1. amorphous InGaZnO4 (cooled at 270 K/ps), O atom (bonded to 3 Ga at 1.84 to 1.89 Å), defect-free, quenched sample 5: HSE06 on r2SCAN geometries (remark: such values missed their lab check; a learned potential made the glass) quadrupole coupling C_Q of ¹⁷O 4.98 MHz